Simulation summary

Compound  Symmetry  Case  Functional  Remark  Result
reaction Ti(CH3CH(CH3)O)(NH)* → Ti(CH3CH(CH3)OH)N* on N/Ti-terminated TiN(100)  -  -  harmonic transition-state theory on r2SCAN+rVV10//rev-vdW-DF2  the same calculation in rev-vdW-DF2 missed its lab check on barriers  log10 of the forward rate coefficient in s⁻¹ at 200 °C -12.6; log10 of the forward rate coefficient in s⁻¹ at 300 °C -8.1; log10 of the forward rate coefficient in s⁻¹ at 400 °C -5.0; log10 kr (s⁻¹) for the reverse reaction at 300 °C 11.1
V_O in a-In-Ga-O (In:Ga = 1:2)  -  realization no. 2 of the 180-atom cell, electron chemical potential at the CBM, atomic reference ½O₂  DD-PBE0  a learned potential made the glass; not checked against measurements; corrected for the glass's own relaxation  ΔEf(min) + ΔEm(long-range) for charge state +2 5.07 eV
reaction Ru(PhEt)(chd)* → Ru(chd)* + PhEt* on Ru(10-15)  -  PhEt: ethylbenzene, chd: 1,3-cyclohexadiene  RPBE//rev-vdW-DF2  the barrier may be too low, as DFT didn't follow the whole path  transition-state energy relative to the gas-phase reactant -2.34 eV
Cl dopant at the O site of amorphous In-Ga-O with cation ratio In:Ga = 2:1  -  at an O site with original bond lengths of 1.85 and 1.87 Å (Ga–O) and 2.30 Å (In–O), EF at the CBM, relative to ½Cl₂ and ½O₂  HSE06 (relaxed in HSE06)  a learned potential made the glass; not checked against measurements; one site in one model; may include the glass's own relaxation; the glass itself moved as HSE06 relaxed it  energy required to form the defect in charge state +1 1.54 eV
amorphous InGaZnO4  -  O atom (neighbours In at 2.16 Å (which has 6 O), In at 2.19 Å (6 O), In at 2.20 Å (4 O), In at 2.24 Å (6 O); 3.47 Å from the defect) at interstitial H (charge -1; as H on metal; nearest metals Zn at 1.8 Å, In at 1.8 Å, In at 2.6 Å, In at 3.2 Å and Ga at 3.3 Å)  LAK on r2SCAN geometries  such values missed their lab check; a learned potential made the glass; usually not the lowest form at this charge; includes a lasting rearrangement of the glass  ¹⁷O quadrupole coupling constant (C_Q) -0.98 MHz; electric field gradient asymmetry parameter 0.39
monoclinic Ga₂O₃  -  Os_Ga, most stable geometry for each charge state  HSE06 hybrid DFT  the supercell may bias an open shell's anisotropy; not checked against measurements  Fermi level above EV at which the stable charge state changes between +1 and 0, for a hydrostatic volume change of -1.5% 3.408 eV; Fermi level above EV at which the stable charge state changes between +1 and 0, for a hydrostatic volume change of +1.5% 3.373 eV; CTL (+1/0) referenced to the valence band edge, -2% in-plane biaxial strain on (001) 3.437 eV; CTL (+1/0) referenced to the valence band edge, +2% in-plane biaxial strain on (001) 3.242 eV; Fermi level above EV at which the stable charge state changes between +1 and 0, at -1% strain under uniaxial stress along [100] 3.407 eV; Fermi level above EV at which the stable charge state changes between +1 and 0, at +1% strain under uniaxial stress along [100] 3.372 eV
C2/m β-Ga₂O₃ with 1.11% H substitution on the O sublattice (6.3×10²⁰ dopants/cm³)  -  charge-neutral periodic doping, site bonded to 3 gallium atoms (1 tetrahedral), cell fixed to the undoped r2SCAN lattice, dopant site symmetry m, no spin-orbit interaction  TASK on r2SCAN geometries  the same calculation in HSE06 missed its lab check; another form is close in energy, and other methods may prefer it  Moss–Burstein shift from rigid-band filling of the pure host to the same electron concentration 0.781 eV; optical mass m_opt of the unperturbed host bands filled to the same electron concentration 0.406 m_0; unscreened free-carrier plasma energy from rigid filling of the undoped host's conduction bands to the same electron concentration 1.47 eV
amorphous In-Ga-Zn-O (In:Ga:Zn = 1:2:1)  -  In atom (bonded to 6 O; 3.93 Å from the defect) at interstitial H (charge -1; as H on metal; nearest metals Ga at 1.6 Å, Ga at 2.4 Å, Ga at 2.7 Å, Ga at 2.8 Å and Zn at 3.4 Å)  LAK on r2SCAN geometries  such values missed their lab check, which had only other elements; a learned potential made the glass; usually not the lowest form at this charge  C_Q (e²qQ/h) of ¹¹⁵In 133 MHz
pseudomorphic Pt on Al(110)  -  -  r2SCAN+rVV10  -  equibiaxial mismatch strain εxx = εyy relative to the film's own fcc (110) (tensile > 0) 1.6 %
CH₂CC(a) → CHCC(a) + H(a) on the Rh(211) facet  -  -  r2SCAN+rVV10//rev-vdW-DF2  the same calculation in rev-vdW-DF2 missed its lab check; the slab's lower magnetic state isn't used  activation energy from the adsorbed reactant 0.94 eV
scission of CH₂NC(CH₃)NCH* into CH₂NC(CH₃)NC* and H* on the (100) face of the δ phase of Ni₂Si terminated by Ni (axes b < a < c)  -  -  r2SCAN+rVV10//rev-vdW-DF2  the same calculation in rev-vdW-DF2 missed its lab check  activation energy from the adsorbed reactant 0.60 eV
borophosphosilicate glass with three B and two P to 14 Si (modelled as Si28B6P4O75)  -  one CO2 molecule, at one cell's bottleneck, in a ring of 4 Si, 1 B, 2 P and 7 O atoms, centred 1.7 Å from the nearest atom of the undisturbed glass, closest contact C to O 2.40 Å, at the transition state  r2SCAN+rVV10  the glass is a bond-switching model  net molecular charge (Bader) -0.04 e; maximum bond length in the molecule 1.170 Å; Δr_max of the host atoms 0.73 Å; energy cost of deforming the glass 0.85 eV
gas-phase dissociative ionization e⁻ + Ga(EtCp) → Ga⁺ + EtCp + 2 e⁻  -  -  ωB97M-V//ωB97X-D3(BJ)  not checked against measurements  Eth (thermochemical, 0 K) 9.43 eV
the gas-phase reaction HfCl4 + Si(OCH3)(OSiH3)3 → Hf(CH3O)Cl3 + SiCl(OSiH3)3  -  second reactant: a molecular model of a methoxy group; surface modeled: silica  transition-state theory with Eckart tunneling on r2SCAN-D4//ωB97X-D3(BJ)  not checked against measurements; another of the model's groups binds in the highest saddle, which may lie too low; overstated, as the saddle lies below the reactants  log10(k∞/cm³ molecule⁻¹ s⁻¹) at 100 °C -20.2; log10(k∞/cm³ molecule⁻¹ s⁻¹) at 200 °C -19.6; log10(k∞/cm³ molecule⁻¹ s⁻¹) at 300 °C -19.1; log10(k∞/cm³ molecule⁻¹ s⁻¹) at 400 °C -18.7
tetragonal (P42/nmc) phase of HfO₂ doped with Mn on 6.25% of cation sites, with 3.12% of the O sites vacant for charge compensation  -  zero pressure, one Hf₃₀Mn₂O₆₂ SQS  r2SCAN meta-GGA  not checked against measurements; the tetragonal cell is distorted, and is tetragonal only on average  one third of the trace of the optical dielectric tensor 4.68
Al  Fm3̄m, #225  under (001)[110] shear, all other stress components relaxed  r2SCAN meta-GGA  -  volumetric strain at a shear strain of 1.4% 0.0 %; volumetric strain at a shear strain of 3.5% 0.1 %; volumetric strain at a shear strain of 7% 0.5 %; volumetric strain at a shear strain of 10.5% 1.2 %; volumetric strain at a shear strain of 14% 2.0 %; volumetric strain at a shear strain of 17.5% 3.0 %